Computed values

We ran PBEsol on HSE06 geometries on the fluorine-strontium pair (F_O–Sr_Hf) in monoclinic hafnium(IV) oxide (charge 0, spin 1/2, on the O site with 3 Hf at a mean 2.08 Å, about C1 symmetry, nucleus: O with 1 O at 2.09 Å and 4 Hf at 2.19 to 2.43 Å, 2.09 Å from the atom with the most spin) (remark: this charge is never the stable one) and found that its ¹⁷O hyperfine coupling (Axx + Ayy + Azz)/3 is -59.1 MHz, its uniaxial hyperfine constant b of the oxygen-17 nucleus (A∥ = a + 2b) is -60.5 MHz, its ¹⁷O NQCC is -5.58 MHz and its Voronoi atomic spin population ρ is 0.384 electrons.

When (In, H) co-doped anatase TiO₂ (1 In_Ti + 1 H_i in 16 f.u.) (minimum-energy configuration found, unstressed, SG Pm, ideal anatase axes a ≤ b, single-domain, T = 0 K, clamped strain) is calculated with LDA (remark: the same calculation in r2SCAN+rVV10 missed its lab check; the cell is polar, so this may be a frozen ferroelectric's response), the lowest principal value of the static dielectric constant κ is 25.7, the intermediate principal component of the diagonalized static dielectric tensor is 52.3 and the static dielectric constant κ along the highest-permittivity principal axis is 71.0.

We ran r2SCAN on HSE06 geometries on Be on Ga's site next to Mn on Ga's site in wurtzite GaN [P63mc] (charge +1, spin 1, about Cs symmetry, nucleus: Ga with 4 N at 1.93 to 2.02 Å, 3.2 Å from the atom with the most spin, mean of 2 alike) (remark: the isotropic part lacks core polarization; in a test radical the isotropic part was over 25% off the all-electron value) and found that its ⁶⁹Ga isotropic hyperfine coupling is 29.1 MHz and its anisotropic part (A∥ − a_iso)/2 of the ⁶⁹Ga hyperfine interaction is 1.90 MHz.

We ran r2SCAN+rVV10 on the band of the bend of OH bonded to Hf and Si (one mode per cell) at the reacting site before the step O-H* + O-HfCl3* → (O)2HfCl2* + HCl (earlier: HfCl4 binds at O-H and loses Cl as HCl) on Si(100)-2×1 saturated with one OH and one H per dimer (OH groups aligned on one side of the row) (computational cell 1.2 nm² in area) (remark: not checked against measurements) and found that its infrared intensity per cell for polarization perpendicular to the surface is 130 km/mol.

When single Ga atom on freestanding 1T-PtSe₂ monolayer with two Se vacancies at nearest sites on opposite faces is calculated with RPBE on r2SCAN+rVV10 geometries (remark: the same calculation in r2SCAN+rVV10 missed its lab check; may not be converged), the E_ads at the most favorable site, referenced to the isolated atom, positive for binding is 2.90 eV, the saddle-point energy for permeation relative to the free atom is -2.03 eV, the energy relative to an adatom on the pristine sheet at its deepest site is -1.69 eV and the energy at the top of the pass-through path measured from the adatom state on the pristine monolayer is -0.83 eV.

We ran DD-r2SCAN on a vacancy of Se in 2H-WSe2 [P63/mmc] (net spin 0 μB at charge 0 and 1 μB at charge -1) (remark: such values missed their lab check) and found that its Franck–Condon relaxation energy in charge state 0 after a vertical transition from charge state -1 is 0.11 eV, its Huang–Rhys factor S for relaxation in charge state 0 from the geometry of charge state -1 is 8.0, its effective vibrational energy ħΩ of the charge 0 state along the 0/-1 configuration coordinate is 14 meV, its Franck–Condon relaxation energy in charge state -1 after a vertical transition from charge state 0 is 0.12 eV, its Huang–Rhys factor S for relaxation in charge state -1 from the geometry of charge state 0 is 8.3 and its effective vibrational energy ħΩ of the charge -1 state along the 0/-1 configuration coordinate is 14 meV.

We ran rev-vdW-DF2 on C2 on O/Mo(321) at an O precoverage of 18.9 atoms/nm² (slab area 1.11 × 10⁻¹⁴ cm² per cell) (remark: the surface itself rearranges; the layer rearranges into a higher form than its reference, and a lower one may exist; an adsorbed state may be short-lived; the layer has a lower arrangement that the search missed; may include a further rebuilding of the surface) and found that its net adsorbate charge (Bader partitioning of the electron density) is -1.37 e, its change in work function due to adsorption is -0.15 eV and its maximum harmonic vibrational wavenumber of the adsorbate is 1388 cm⁻¹.

When one B atom captured by the Zr monovacancy in zirconium(III) nitride [Fm3̄m, no. 225] (B uptake from B₂H₆ with H₂ evolution, at a site bordered by 3 N, counting the cost of creating the vacancy by moving one Zr to its elemental phase) is calculated with RPBE on rescaled r2SCAN geometries (remark: not checked against measurements), the energy of solution ΔE_sol (ZPE not included) is 4.47 eV and the energy of dissolution (r2SCAN ZPVE included) is 4.17 eV.

We ran r2SCAN on HSE06 geometries on Y on Zr's site in ZrSiO4 [I41/amd] (charge 0, spin 1/2, about C1 symmetry, nucleus: Zr with 8 O at 2.06 to 2.31 Å, 2.13 Å from the atom with the most spin) (remark: the defect's images may have set the spin's place; the isotropic part is numerically unsure by about 3 MHz; the isotropic part lacks core polarization; in a test radical the isotropic part was over 25% off the all-electron value) and found that its isotropic hyperfine parameter a for zirconium-91 is 8.90 MHz.

When a single Zr adatom at an A step (with a square microfacet) of Rh(111) is calculated with transition-state theory on r2SCAN+rVV10 with PBEsol's prefactor (remark: this method missed its lab check on barriers; the slab's magnetism may be an artefact), the terrace hopping rate per path at 25 °C is 4.1e+07 s⁻¹, the terrace hopping rate per path at 100 °C is 3.7e+08 s⁻¹, the terrace hopping rate per path at 250 °C is 4.5e+09 s⁻¹ and the terrace hopping rate per path at 400 °C is 1.8e+10 s⁻¹.

When the aluminum-nitrogen pair (Al_Y–N_O) in cubic yttrium sesquioxide (charge 0, spin 1/2, on the Y site with 6 O at a mean 2.28 Å, about C1 symmetry, nucleus: Al with 3 O at 1.84 to 1.88 Å and 1 N at 1.95 Å, part of the defect, 1.95 Å from the atom with the most spin) is calculated with PBEsol on HSE06 geometries, the e²qQ/h of ²⁷Al is -5.40 MHz and the Voronoi atomic spin population ρ is -0.005 electrons.

We ran rev-vdW-DF2//r2SCAN+rVV10 on the reaction O-H* + SiCl4 → O-SiCl3* + HCl (first ligand exchange) on hydroxylated In₂O₃(111) surface of the bixbyite phase, with 3.4 bridging OH per nm² (simulation box cross-sectional area: 1.78 nm2) (remark: not checked against measurements) and found that its net energy change from isolated reactants to isolated products is -0.91 eV, its pre-desorption reaction energy E_rxn (vs. separated reactants) is -1.19 eV and its ΔE for desorption of the volatile product is 0.28 eV.